Calculated properties

When Co₂FeMnPb₂ [Pmc2₁] is calculated with MACE-MPA-0 (machine-learned potential), the minimum optical phonon frequency ω_min at the Γ point (imaginary modes negative) is -25.56 cm⁻¹.